When a substitutional Al at the Si dangling-bond site (three N neighbours) near the interface between Si3N4 and the polar faces of Al0.25Ga0.75N (1.0 Å into amorphous Si3N4 from interface 2 (N face, (000-1), of Al0.25Ga0.75N)) is calculated with HSE06 hybrid DFT (remark: one site in one model), the total spin magnetic moment (q = 0) is 0.00 Bohr magnetons, the shortest interatomic distance from the Al atom to a bonded neighbour, N, charge state 0 is 1.848 angstrom and the Q(Al) from IAO analysis, charge state 0 is 1.13 e. We ran HSE06 hybrid DFT on missing O atom with F added, near the boundary of amorphous HfO2 on amorphous Al2O3 (d_int = 1.9 Å (in a-HfO2, from interface #1)) (remark: one site in one model) and found that its total spin magnetic moment (q = -1) is 0.00 Bohr magnetons, its shortest interatomic distance from the F atom to a bonded neighbour, Hf, charge state -1 is 2.041 angstrom and its Q(F) from IAO analysis, charge state -1 is -0.48 e. We ran HSE06 hybrid DFT on (Si2O)≡Si• + S near the interface of HfO2/SiO2 on Si(001) (at a depth of 0.6 Å in Si, measured from interface 1 between its upper (001) face and SiO2) (remark: one site in one model; the passivant also bonds to other atoms; its rebonding leaves an atom further out short of a bond) and found that its total spin magnetic moment (q = 0) is 1 Bohr magnetons, its shortest interatomic distance from the S atom to a bonded neighbour, Si, charge state 0 is 2.158 angstrom, its Q(S) from IAO analysis, charge state 0 is -0.41 e and its largest atomic Hirshfeld spin population, on Si, charge state 0 is 0.60 Bohr magnetons. We ran HSE06 hybrid DFT on interstitial Si near the interface of SiO2 on Si(001) (model 3) (in a-SiO2, 0.2 Å from interface 1, bonded to 2 O + 2 Si for q = +2 and 1 O + 2 Si for q = 0) (remark: one site in one model) and found that its total spin magnetic moment (q = 0) is 0.00 Bohr magnetons, its shortest interatomic distance from the Si atom to a bonded neighbour, O, charge state 0 is 1.647 angstrom and its Q(Si) from IAO analysis, charge state 0 is 0.29 e. We ran HSE06 hybrid DFT on missing O atom with H added, near the boundary of amorphous La2O3 on amorphous SiO2 (d_int = 0.5 Å (in a-La2O3, from interface #1)) (remark: one site in one model) and found that its total spin magnetic moment (q = +1) is 0.00 Bohr magnetons, its shortest interatomic distance from the H atom to a bonded neighbour, Si, charge state +1 is 1.486 angstrom and its Q(H) from IAO analysis, charge state +1 is -0.23 e. When B on Si's site with added H near the interface of nitrided SiO2 on 4H-SiC(11-20) (1.9 Å on the 4H-SiC side of interface 1) is calculated with HSE06 hybrid DFT (remark: one site in one model; its depth differs with its charge), the total spin magnetic moment (q = -2) is 0.00 Bohr magnetons. When an O vacancy with added N near the interface of amorphous Al2O3 on bixbyite In2O3(001) (1.2 Å into the amorphous Al2O3 from interface 1) is calculated with HSE06 hybrid DFT (remark: one site in one model), the total spin magnetic moment (q = +3) is 0.00 Bohr magnetons, the shortest interatomic distance from the N atom to a bonded neighbour, O, charge state +3 is 1.453 angstrom and the Q(N) from IAO analysis, charge state +3 is -0.20 e. When N on O's site near the interface of amorphous Al2O3 on amorphous InGaZnO4 (6.6 Å into the amorphous InGaZnO4 from interface 2, at a site bonded to 2 Ga + 1 In + 1 Zn) is calculated with HSE06 hybrid DFT (remark: one site in one model), the total spin magnetic moment (q = 0) is 1 Bohr magnetons, the shortest interatomic distance from the N atom to a bonded neighbour, Ga, charge state 0 is 1.937 angstrom, the Q(N) from IAO analysis, charge state 0 is -0.83 e and the largest atomic Hirshfeld spin population, on N, charge state 0 is 0.60 Bohr magnetons. When CH2 on the nitrogen site in freestanding monolayer h-BN is calculated with HSE06 hybrid DFT (remark: the same atoms are lower as another defect; such sites, shapes and spins missed their lab check), the total magnetic moment (spin only) in charge state +1 is 0.0 Bohr magnetons, the total magnetic moment (spin only) in charge state 0 is 1 Bohr magnetons and the total magnetic moment (spin only) in charge state -1 is 0.0 Bohr magnetons. We ran rev-vdW-DF2 on r2SCAN+rVV10 geometries on a single H2 molecule on ideal (defect-free) free-standing 1H-MoS2 monolayer (transition-state structure for through-plane transport) (remark: the gas bonds to the opening on its way, and may stay there; the molecule splits and forms again on the way) and found that its total magnetic moment is 2 Bohr magnetons. When one F atom on free-standing graphene with a four-atom hole (one C and its three neighbours) whose 6 rim atoms each carry one H (transition-state structure for through-plane transport) is calculated with r2SCAN+rVV10, the total magnetic moment is 1 Bohr magnetons. When a single sulfur atom on an unsupported h-BN monolayer missing one boron atom (transition-state structure for through-plane transport) is calculated with RPBE-D3(0) on r2SCAN+rVV10 geometries, the total magnetic moment is 1 Bohr magnetons. We ran HSE06 hybrid DFT on O-deficient site (V_O) with 2 F added, close to the a-Al2O3/a-SiO2 interface (d_int = 1.7 Å (in a-SiO2, from interface #1)) (remark: one site in one model) and found that its total spin magnetic moment (q = +1) is 1 Bohr magnetons and its largest atomic Hirshfeld spin population, on O, charge state +1 is 0.69 Bohr magnetons. We ran HSE06+D3(BJ) on an O vacancy with added NH near the interface of amorphous HfO2 on monolayer WSe2 (2.0 Å into the amorphous HfO2 from interface 1) (remark: one site in one model; the passivant doesn't stay bonded at the defect) and found that its total spin magnetic moment (q = -1) is 1 Bohr magnetons and its largest atomic Hirshfeld spin population, on H, charge state -1 is 0.46 Bohr magnetons. We ran HSE06 hybrid DFT on a Si dangling bond (backed by two Si and one Ge, a centre of the Pb family) with added H near the interface of SiO2 on Si0.75Ge0.25(001) pseudomorphic to Si (within Si0.75Ge0.25, 0.9 Å from interface no. 1) (remark: one site in one model) and found that its total spin magnetic moment (q = 0) is 0.00 Bohr magnetons. When H-decorated B_Si near the interface of a HfO2/SiO2 stack on Si0.75Ge0.25(001) strained to the Si lattice (0.0 Å into the Si0.75Ge0.25 from interface 1, its upper (001) face against SiO2) is calculated with HSE06 hybrid DFT (remark: one site in one model), the total spin magnetic moment (q = -2) is 0.00 Bohr magnetons. We ran HSE06 hybrid DFT on an O vacancy close to the o-Hf0.5Zr0.5O2(100)/a-Al2O3 heterointerface (1.3 Å deep in the a-Al2O3 layer measured from interface 1, bonded to 3 Al) (remark: one site in one model) and found that its total spin magnetic moment (q = 0) is 0.00 Bohr magnetons and its shortest Al···Al separation across the vacancy, charge state 0 is 2.88 angstrom. We ran HSE06 hybrid DFT on an In dangling bond (back-bonded to two P and one O) near the HfO2/In-terminated InP(001) interface (in the InP layer, 1.0 Å from its lower cation-terminated (001) boundary with HfO2 (interface 2)) (remark: one site in one model; the carrier is trapped on other atoms nearby; a charge may be bound only by the small cell) and found that its total spin magnetic moment (q = 0) is 1 Bohr magnetons, its shortest interatomic distance from the In atom to a bonded neighbour, O, charge state 0 is 2.112 angstrom, its Q(In) from IAO analysis, charge state 0 is 0.75 e and its largest atomic Hirshfeld spin population, on In, charge state 0 is 0.23 Bohr magnetons. We ran HSE06 hybrid DFT on C_O-H complex near the a-HfO2/a-InGa3Zn2O8 interface (d_int = 1.9 Å (in a-InGa3Zn2O8, from interface #1)) (remark: one site in one model) and found that its total spin magnetic moment (q = 0) is 1 Bohr magnetons and its largest atomic Hirshfeld spin population, on C, charge state 0 is 0.51 Bohr magnetons. We ran HSE06 hybrid DFT on an O vacancy with added 2 H near the interface of amorphous HfO2 on amorphous SiO2 (1.2 Å into the amorphous HfO2 from interface 1) (remark: one site in one model) and found that its total spin magnetic moment (q = +2) is 0.00 Bohr magnetons. When interstitial H near the interface of amorphous Y2O3 on amorphous SiO2 (3.7 Å into the amorphous Y2O3 from interface 1, bonded to 1 O at charge +1, bonded to 3 Y at charge -1) is calculated with HSE06 hybrid DFT (remark: one site in one model; the H stays a proton, with its electrons on the stack's own atoms), the total spin magnetic moment (q = 0) is 1 Bohr magnetons, the shortest interatomic distance from the H atom to a bonded neighbour, O, charge state 0 is 0.988 angstrom, the Q(H) from IAO analysis, charge state 0 is 0.26 e and the largest atomic Hirshfeld spin population, on Y, charge state 0 is 0.25 Bohr magnetons. We ran HSE06 hybrid DFT on interstitial H near the interface of Si3N4 on the polar faces of GaN (Si3N4 side of interface 2 between N-polar GaN(000-1) and amorphous Si3N4, depth 4.7 Å, coordinated by 1 N in the +1 charge state and 1 Si in the -1 state) (remark: one site in one model) and found that its total spin magnetic moment (q = +1) is 0.00 Bohr magnetons, its shortest interatomic distance from the H atom to a bonded neighbour, N, charge state +1 is 0.999 angstrom and its Q(H) from IAO analysis, charge state +1 is 0.29 e. We ran HSE06 hybrid DFT on W_Te defect in a free-standing 2H-MoTe2 monolayer (remark: such sites, shapes and spins missed their lab check) and found that its total magnetic moment (spin only) in charge state +2 is 0.0 Bohr magnetons, its nearest-neighbour W–Mo distance in charge state +2 is 2.45 angstrom, its Bader charge of W for the defect in charge state +2 is 0.30 e, its total magnetic moment (spin only) in charge state +1 is 1 Bohr magnetons, its nearest-neighbour W–Mo distance in charge state +1 is 2.51 angstrom and its Bader charge of W for the defect in charge state +1 is 0.33 e. When Ga on Al's site near the interface of Al2O3 on Al0.25Ga0.75N(0001) (0.9 Å into the amorphous Al2O3 from interface 2, the N face, (000-1), of Al0.25Ga0.75N against Al2O3, at a site bonded to 1 N + 3 O) is calculated with HSE06 hybrid DFT (remark: one site in one model), the total spin magnetic moment (q = +1) is 1 Bohr magnetons, the shortest interatomic distance from the Ga atom to a bonded neighbour, O, charge state +1 is 1.765 angstrom, the Q(Ga) from IAO analysis, charge state +1 is 1.18 e and the largest atomic Hirshfeld spin population, on N, charge state +1 is 0.73 Bohr magnetons.